4H-SiC:Al ([Al] = 10^19.5 cm⁻³, growth temperature 1800 °C, anion share 0.7) was studied in r2SCAN, where its log10 of the hole concentration in cm⁻³ equals 18.75, its acceptor level EA equals 0.160 eV, its log₁₀(solubility/cm⁻³) equals 20.24 and its supersaturation in energy terms equals -0.615 eV.